First-principles data

We ran OFR2 on an O-on-Cl substitution (OCl) (2-fold site) in MgTl₂Cl₄ (space group C2/m) (12.5% O-doped) and found that its net spin magnetic moment per cell is 1 μB and its highest spin moment of any atom is 0.714 μB.
When a (11-20)-oriented surface of La₂PTe (space group R3m) (8.5 Å thick) is calculated with BEEF-vdW (remark: doubtful: it includes the strain energy of another functional's geometry), the surface energy σ is 0.93 J m-2.
We ran DFT-HSE06 on a (010)-oriented surface of Bi₂InS₄I (space group C2/m) (7.9 Å thick) and found that its ionisation energy is 6.72 eV.
We ran DFT-r2SCAN on AgZn₄ (space group I4/m) and found that its electronic DOS in a window of about ±0.2 eV centered on the Fermi energy is 0.268 states/eV per atom.
When LaCuGa₆ (space group P4/mmm) is calculated with DFT-r2SCAN, the V/N is 18.6 Å^3/atom.
When Ca₃MgO₈ (space group R-3) is calculated with DFT-HSE06, the theoretical density is 3.093 g/cc, the avg. NN distance rNN is 1.736 angstrom, the unit cell dimension a is 7.470 angstrom, the c-axis lattice parameter is 9.082 angstrom, the average distance between Mg and its 6 nearest neighbours is 2.143 angstrom and the average distance between Ca and its 6 nearest neighbours is 2.348 angstrom.
When a (100) film of CsHSe (about 10 Å thick, orientation given in the ordered crystal's axes, with thallium in place of the outermost cesium) is calculated with optB86b-vdW, the ionisation energy is 4.91 eV.
We ran r²SCAN+SOC on the (010) surface of Ge3Se4 (space group C2/m) (5.6 Å film) and found that its electron affinity is 4.49 eV.
We ran DFT-HSE06 on a neutral Al-on-Mg antisite (10-fold site) in BaMg8Al4 (space group I4/mmm) (52-atom cell, from the pure elements) (remark: doubtful: it includes the strain energy of another functional's geometry) and found that its defect formation enthalpy ΔHf is -0.03 eV.
We ran DFT-r2SCAN on Y2HfRh2 (space group P4/mbm) and found that its unit cell dimension a is 7.029 angstrom, its c-axis lattice parameter is 4.366 angstrom, its theoretical density is 8.655 g/cc, its avg. NN distance rNN is 2.779 angstrom and its shortest nearest-neighbor distance is 2.713 angstrom.
We ran DFT-r2SCAN on a neutral Ge vacancy (site 1 of 2) in LaYFe2CGe2 (space group Cm) (28-atom cell) (remark: doubtful) and found that its average outward breathing displacement of the defect's nearest neighbours is -0.135 angstrom and its maximum host-atom displacement is 0.243 angstrom.
When CoPt₂ (space group P-62m) is calculated with PBEsol+DMFT, the largest paramagnetic-state d-shell local moment at long times is 1.510 μB and the highest instantaneous on-site magnetic moment of the d electrons is 1.879 μB.